DFT results

Formula  Symmetry  Case  Functional  Result
Mg1 O6 Sc2 Si1  No. 148  -  PBEsol  volume per atom 9.8 Å³/atom
TaNb2Sb3  Imm2  at 6 GPa  r2SCAN  lowest optical phonon frequency at Γ (imaginary shown as negative) 44.13 cm⁻¹